WPt [Pmma] by MS-PBEl -> E_form -0.3 eV per atom
Mg3SSe2 [Immm], ε_biax = -2% in the (001) plane by SOGGA11 -> strain energy Es 7.580 meV atom⁻¹, half-trace of the in-plane stress tensor (compression negative) -3.109 GPa
LiRu2Si [Fm-3m], keeping the LiCo2Si lattice by GGA-PBEsol -> lowest zone-center optical phonon frequency (negative if imaginary) 273.5 cm⁻¹
AsCl2Br [P1] by rVV10 (remark: doubtful: it relaxed to a cell whose proportions differ from the given one's by over 8%) -> B0 10 GPa
CsVOBrCl3 [P1] by GGA-PBEsol -> E_form -1.6 eV per atom
YAlSi2 [P-3m1] by SevenNet-l3i5 (machine-learned potential) -> lowest zone-center optical phonon frequency (negative if imaginary) 80.11 cm⁻¹
Nb2As [I4/mmm] by GGA-PBEsol -> lowest zone-center optical phonon frequency (negative if imaginary) 92.86 cm⁻¹
α-calcium fluoride by HSE06+BSE -> binding energy of the first direct exciton 1.317 eV, excitation energy of the lowest-lying bright excitonic state 8.377 eV, BSE refractive index at 589 nm 1.573 [measured: exciton binding energy = 1 eV (single crystal, from exciton peak to conduction band bottom, spectra accuracy about 0.6 eV, X-ray emission/quantum yield spectra), refractive index = 1.43 (fluorite, at 1000 nm)]
CoCuIn2 [Imm2] by PBEsol+SOC -> N(E) within ~0.2 eV of EF 0.575 states/eV per atom, largest local spin magnetic moment μ_spin 0.232 μB, max. abs. orbital moment on a single atom 0.010 μB
MgCd4Se5 [I-4m2], keeping the MgCd4S5 lattice by r²SCAN+D4 -> theoretical lowest direct bandgap 1.696 eV
La2ZnNiO6 [R-3] by evGW@r²SCAN -> theoretical E_gap 3.0 eV
Au2CuPS4 [I-4] by r²SCAN -> average electron effective mass 0.14 mₑ
Al3GaTe2SeS [Cm] by HSE06+D3(BJ) -> E_form -0.6 eV per atom
HfAsN [P4/nmm] by TPSS (remark: doubtful: it includes the strain energy of another functional's geometry) -> E_form -1.1 eV per atom
Rb2K2Na4Se3S [I4mm] by SevenNet-0 (machine-learned potential) -> B0 19 GPa
HgCd4SSe4 [R3m] by Stillinger-Weber (force field) -> C44 27.16 GPa, ν (Hill average) 0.269, longitudinal wave speed cL in a polycrystal 3.937 km s⁻¹, isotropic aggregate VS 2.214 km s⁻¹, θD from the mean sound velocity 243.9 K